- NaBiF₆ (sodium hexafluorobismuthate) [#148], point defect Mg_Na, 1 out of 4: r²SCAN+D3(BJ) (remark: doubtful) M_tot per cell 0.481 μB, maximum spin magnetic moment on a single atom 0.029 μB
- Ag₂Cr₂O₇ (disilver dichromate) [#2], point defect Pb_Ag (5-fold site), 1 out of 8: PBEsol M_tot per cell 1 μB, maximum spin magnetic moment on a single atom 0.200 μB
- ZnWO4 [P2/c], Pd substituting for Zn, 1 in 4: mBEEF M_tot per cell 2 μB, maximum spin magnetic moment on a single atom 1.350 μB
- CdZn3Se2Te2 [Amm2], Bi substituting for Te (next to 2 Cd and 2 Zn), 1 in 8: r²SCAN+D3(BJ) M_tot per cell 1 μB, maximum spin magnetic moment on a single atom 0.235 μB
- HfTiSi₂O₈ [#6], point defect Er_Hf, 1 out of 4: PBEsol (remark: doubtful) M_tot per cell 3.822 μB, maximum spin magnetic moment on a single atom 3.038 μB
- Cs4SrSn3Se9 [R3], neutral Cs vacancy (8-fold site), 34-atom cell: rSCAN M_tot per cell 1 μB, maximum spin magnetic moment on a single atom 0.155 μB
- cubic RbNiF3 [Pm-3m], Fe substituting for Ni, 1 in 6: PBEsol (remark: doubtful: the moment doesn't fit the electron count, so bands are partly filled on this k-mesh) M_tot per cell 2.415 μB, maximum spin magnetic moment on a single atom 3.545 μB
- MgZn₂Te₃ [#36], neutral point defect Va_Mg, 24-site supercell: PBEsol (remark: doubtful: it relaxed to a cell whose proportions differ from the given one's by over 8%) M_tot per cell 0.247 μB, maximum spin magnetic moment on a single atom 0.064 μB